{"compound": "amorphous Si3N4 with 4.3 NH2 and 4.3 NH per nm²", "system": "reaction NH2* + aniline → NHPh* + NH3, 1.16 nm² cell, gas at 10 Pa", "method": "transition-state theory on r2SCAN+rVV10", "remark": "this method missed its lab check on sticking probabilities; its edge-sharing tetrahedra may be unusually reactive; one patch of a glass that a learned potential made; the adsorbed and transition states count from slightly different forms of the surface; the slab has a lower form; with estimated vibrations", "Arrhenius parameter Ea for the rate constant from the adsorbed state at 250 °C [eV]": 1.80, "lg(A/s⁻¹) for the forward reaction of the adsorbed reactant, T = 250 °C": 11.6, "log10 of the first-order rate constant for reaction of the adsorbed species, in s⁻¹, at 250 °C": -5.7}
{"compound": "a-SiO2 with a surface OH coverage of 4.1 per nm²", "system": "reaction O-H* + HfCp(NMe2)3 → O-Hf(C5H5)(NMe2)2* + HNMe2 (HfCp(NMe2)3 = (cyclopentadienyl)tris(dimethylamido)hafnium) at a full inhibitor layer of trimethoxy(phenyl)silane (bound by SiPh(OMe)3 + H* → SiC8H11O2* + CH4O; 2.1 per nm²), less one molecule per cell,, surface cell area 1.45 nm², p = 10 Pa", "method": "transition-state theory on optB88-vdW//r2SCAN+rVV10", "remark": "not checked against measurements; one patch of a glass that a learned potential made; the reference layer relaxed to a lower form; the slab has a lower form; with estimated vibrations", "Arrhenius parameter Ea for the rate constant from the adsorbed state at 250 °C [eV]": 0.25, "log10 of the first-order rate constant for reaction of the adsorbed species, in s⁻¹, at 250 °C": 9.6, "log10 of the back-reaction rate constant in s⁻¹ at 250 °C": 8.5, "lg of the reactive collision probability at the surface at 250 °C": 0.0}
{"compound": "a-HfO2 with a surface OH coverage of 6.7 per nm²", "system": "reaction [C4H4N]* + HfCp(NMe2)3 → NMe2* + [C4H4N]Hf(C5H5)(NMe2)2 (HfCp(NMe2)3 = (cyclopentadienyl)tris(dimethylamido)hafnium) at a full inhibitor layer of pyrrole (bound by pyrrole + OH* → C4H4N* + H2O; 3.3 per nm²), surface cell area 1.19 nm², p = 10 Pa", "method": "transition-state theory on optB88-vdW//r2SCAN+rVV10", "remark": "not checked against measurements; an unconfirmed saddle; one patch of a glass that a learned potential made; with estimated vibrations", "Arrhenius parameter Ea for the rate constant from the adsorbed state at 250 °C [eV]": 1.38, "log10 of the first-order rate constant for reaction of the adsorbed species, in s⁻¹, at 250 °C": -3.8, "log10 of the back-reaction rate constant in s⁻¹ at 250 °C": -0.5, "lg of the reactive collision probability at the surface at 250 °C": -11.8}
{"compound": "bare Ru(0001)", "system": "reaction [C4H9S]* + AlMe2(OiPr) → Me* + [C4H9S]AlMe(OiPr) (AlMe2(OiPr) = isopropoxodimethylaluminium) at a full inhibitor layer of butanethiol (bound by BuSH → C4H9S* + ½ H2; 5.7 per nm²), 1.57 nm² cell, gas at 10 Pa", "method": "transition-state theory on r2SCAN+rVV10", "remark": "not checked against measurements; from a constrained structure, not a true saddle; with estimated vibrations", "Arrhenius parameter Ea for the rate constant from the adsorbed state at 250 °C [eV]": 2.06, "lg(A/s⁻¹) for the forward reaction of the adsorbed reactant, T = 250 °C": 11.0, "log10 of the first-order rate constant for reaction of the adsorbed species, in s⁻¹, at 250 °C": -8.9, "lg of the reactive collision probability at the surface at 250 °C": -23.2}
{"compound": "clean TiN(100)", "system": "reaction Zr(NMe2)4 → C8H23N4Zr* + H* (by C-H scission, on the surface's metal atoms; Zr(NMe2)4 = tetrakis(dimethylamido)zirconium) at a full inhibitor layer of aniline (bound by aniline → C6H6N* + ½ H2; 4.5 per nm²), surface cell area 1.78 nm², p = 10 Pa", "method": "transition-state theory on r2SCAN+rVV10", "remark": "not checked against measurements; a higher saddle may lie on the way; an unconfirmed saddle; its electronic state is in doubt; with estimated vibrations", "Arrhenius parameter Ea for the rate constant from the adsorbed state at 250 °C [eV]": 2.87, "lg(A/s⁻¹) for the forward reaction of the adsorbed reactant, T = 250 °C": 7.4, "log10 of the first-order rate constant for reaction of the adsorbed species, in s⁻¹, at 250 °C": -20.2}
{"compound": "bare W(110)", "system": "reaction [C7H7N]H* + Hf(NMe2)4 → [C7H7N]Hf(NMe2)3* + HNMe2 (Hf(NMe2)4 = tetrakis(dimethylamido)hafnium) at a full inhibitor layer of p-toluidine (bound by toluidine → C7H8N* + ½ H2; 2.0 per nm²), 1.48 nm² cell, gas at 10 Pa", "method": "transition-state theory on rev-vdW-DF2//r2SCAN+rVV10", "remark": "not checked against measurements; with estimated vibrations", "Arrhenius parameter Ea for the rate constant from the adsorbed state at 250 °C [eV]": 0.48, "log10 of the first-order rate constant for reaction of the adsorbed species, in s⁻¹, at 250 °C": 3.8, "log10 of the back-reaction rate constant in s⁻¹ at 250 °C": 8.7, "lg of the reactive collision probability at the surface at 250 °C": -8.4}
{"compound": "amorphous Al2O3 with 7.2 OH per nm²", "system": "reaction O-H* + Hf(MeCp)2Me(OMe) → O-Hf(MeCp)2(OMe)* + CH4 (Hf(MeCp)2Me(OMe) = methoxo(methyl)bis(methylcyclopentadienyl)hafnium), 2.22 nm² cell, gas at 10 Pa", "method": "transition-state theory on optB88-vdW//r2SCAN+rVV10", "remark": "r2SCAN+rVV10 missed its lab check on sticking probabilities; includes a rearrangement of the surface; one patch of a glass that a learned potential made; the slab has a lower form", "Arrhenius parameter Ea for the rate constant from the adsorbed state at 250 °C [eV]": 0.53, "log10 of the first-order rate constant for reaction of the adsorbed species, in s⁻¹, at 250 °C": 8.1}
{"compound": "pristine Cu(111)", "system": "reaction [CH3O3S]* + Ru(tmm)(CO)3 → [CH3O3S]Ru(tmm)(CO)2* + CO (Ru(tmm)(CO)3 = tricarbonyl(trimethylenemethane)ruthenium) at a full inhibitor layer of methanesulfonic acid (bound by MeSO3H → CH3SO3* + ½ H2; 5.4 per nm²), surface cell area 1.48 nm², p = 10 Pa", "method": "transition-state theory on r2SCAN+rVV10", "remark": "not checked against measurements; an unconfirmed saddle; the reference layer relaxed to a lower form; with estimated vibrations", "Arrhenius parameter Ea for the rate constant from the adsorbed state at 250 °C [eV]": 1.87, "lg(A/s⁻¹) for the forward reaction of the adsorbed reactant, T = 250 °C": 13.0, "log10 of the first-order rate constant for reaction of the adsorbed species, in s⁻¹, at 250 °C": -5.0, "log10 of the back-reaction rate constant in s⁻¹ at 250 °C": 7.5, "lg of the reactive collision probability at the surface at 250 °C": -18.8}